Calculated properties

Formula; Symmetry; System; Method; Remark; Result
Si2W; I4/mmm; solute K atoms, element-rich limits at μi = μi(pure element) or where a vacancy formation energy reaches zero, other compounds neglected; optB86b-vdW on r2SCAN geometries; "the same calculation in r2SCAN missed its lab check; may not be converged with the cell's size; this route is in doubt"; "equilibrium activation energy of diffusion by Si vacancies, from its most stable site (W-rich) 1.79 eV; equilibrium activation energy of diffusion by Si vacancies, from its most stable site (Si-rich) 2.31 eV"
CHf; Fm-3m; Cd_Hf; r2SCAN; not checked against measurements; solution energy (against bulk Cd and bulk Hf) 7.30 eV
β-Ga2O3 (C2/m) with Bi on 4.17% of the Ga sites (1.6×10²¹ cm⁻³); -; periodic array of neutral dopants, site beside 6 O, at the undoped r2SCAN lattice, site symmetry m, no spin-orbit coupling; LAK on r2SCAN geometries; "not checked against measurements; one dopant per cell can't show mixed charge states"; number of free carriers per dopant in the host's bands 0.00
Si; -; Se_Si–Ni_i pair, charge +1, spin 1/2, about Cs symmetry, nucleus: Si with 3 Si at 2.33 to 2.34 Å and 1 Se at 2.49 Å, with the most spin; DD-PBE0 on HSE06 geometries; probably depends on the cell's size; net spin on the atom (in its Voronoi cell) 0.124 electrons
clean GaP(001)-(2×4) with surface heterodimers; -; "reaction Al(CH3)3(g) → Al(CH3)2* + CH3* (dissociative adsorption; Al(CH3)2 goes to the P atom and CH3 to the Ga atom) at the two atoms of one dimer (bare Ga and bare P), 2.36 nm² surface cell"; r2SCAN+rVV10; -; "zero-point correction to the adsorption energy before reaction 0.07 eV; zero-point correction to the reaction energy (from the separated reactants to the product) 0.05 eV"
amorphous Ga-Zn-O with Ga:Zn = 5:1; -; "Zn atom (bonded to 4 O; 3.91 Å from the defect) at interstitial H (charge -1; as a hydroxyl; nearest metals Ga at 2.4 Å, Ga at 2.5 Å, Ga at 2.6 Å, Ga at 2.6 Å and Ga at 2.9 Å)"; r2SCAN; "such values missed their lab check; a learned potential made the glass; metals trap two of the electrons; includes a lasting rearrangement of the glass"; "quadrupole coupling C_Q of ⁶⁷Zn 21.1 MHz; field-gradient asymmetry η 0.89"
ordered Mg0.5Zn0.5O; Pmc2_1; Co_i, ordered phase of the alloy; r2SCAN with HSE06 band edges; "a lower state may be missing; less sure for a partly filled d or f shell; the host's gap may be too narrow"; "transition level above valence band (+1/0) 3.73 eV; transition level below conduction band (+1/0) 0.13 eV"
D0₂₃-ZrAl3(110) (Al-terminated) with an adlayer of Br atoms; -; surface cell area 1.47 nm²; optB88-vdW//rev-vdW-DF2; not checked against measurements; "mean formation energy per adsorbate (9.5 per nm², against Br2(g)) -1.77 eV; mean formation energy per adsorbate (10.2 per nm², against Br2(g)) -1.70 eV"
monoclinic Ga2O3; -; S_O, O site, CN = 3 (Ga), d_avg = 1.91 Å, M = 1 μB (q = +3), 0 μB (q = +2); r2SCAN; "one charge is never the lowest (negative U); one charge would lose its carrier to a band; the host also self-traps holes; such barriers missed their lab check, and real ones can be far lower"; classical capture barrier from the configuration-coordinate curves (hole capture at charge +2) 0.35 eV
the reaction Ni(CH2CHCH2)2* → Ni(CH2CHCH2)* + CH2CHCH2* on Al/Ni-terminated NiAl(110) precovered with 2.1 CH3CH(CH2)CH3 per nm²; -; 0.94 nm² cell; r2SCAN+rVV10//rev-vdW-DF2; the same calculation in rev-vdW-DF2 missed its lab check on clean surfaces' barriers; "activation barrier from the adsorbed reactant 0.55 eV; energy of the transition state relative to the gas-phase reactant -0.76 eV; energy of the transition state less that on the clean surface, both relative to the gas 0.12 eV"
amorphous In-Ga-O with In:Ga = 1:2; -; O atom (bonded to 2 In and 2 Ga at 1.90 to 2.29 Å), pristine structure from quench run 5; LAK on r2SCAN geometries; "such values missed their lab check; a learned potential made the glass; the sign means little, as η is near 1"; quadrupole coupling C_Q of ¹⁷O 3.07 MHz
SeZn; -; H_Se, 1E20 defects/cm3 of charge +1, H relaxes away from the ideal site, phonon scattering by carriers not included; r2SCAN + T-matrix and Boltzmann transport; "this method missed its lab check on dopants that give free carriers; the defect's scattering is probably a little low"; "lattice thermal conductivity at 300 K (free paths limited by boundaries to 20 nm) 3.03 W/(m K); lattice thermal conductivity at 300 K (free paths limited by boundaries to 100 nm) 4.95 W/(m K); lattice thermal conductivity at 300 K (free paths limited by boundaries to 1000 nm) 7.40 W/(m K)"
Ir(111), with a quarter layer of O in fcc hollows (2×2); -; "surface O atom (bonded to Ir, and to S of the adsorbate; 0.9 Å above the adsorbate-free surface's top heavy atom) beside reacted SOCl2 (split into ClOS (on Ir and O) and Cl (on Ir)), coverage 0.98 per nm²"; r2SCAN ΔSCF on r2SCAN+rVV10 geometries; other products may be lower; core-level O 1s binding energy (from the Fermi level, calibrated to one measured line) 530.82 eV
Si(OH)3-Si(OH)3 as a silicon cluster model, Si-Si bond oxidized by H2O2(aq); -; 1 M etchant, +3 explicit H2O, multi-step oxidation; ωB97M-V/SMD//B3LYP-D4; "this method missed its lab check; in ωB97M-V/SMD it lies below a neighboring minimum, so is no barrier from that side"; Gibbs energy of the first transition state relative to the separated reactants (Si-O forms and H transfer, 25 °C) 72.3 kJ/mol
amorphous In-Zn-O with In:Zn = 1:1; -; "O atom (bonded to 4 In; 3.00 Å from the defect) at interstitial H (charge +1; as a hydroxyl; nearest metals In at 2.6 Å, Zn at 2.6 Å, In at 2.6 Å, In at 2.7 Å and In at 3.2 Å)"; HSE06 on r2SCAN geometries; "such values missed their lab check; a learned potential made the glass"; quadrupole coupling C_Q of ¹⁷O 1.61 MHz
isolated W atom dissolved interstitially in a-C:H (H atomic fraction 36%); -; net charge 0, mean of the cells; PBEsol on r2SCAN geometries; "not checked against measurements; the glass is a bond-switching model; a lower path may be missing; the glass settles at the lowest site, which raises the barrier; an electronic state is unsure; charge or spin leaves the guest in some cells"; barrier to migrate 10 Å from its lowest site 5.10 eV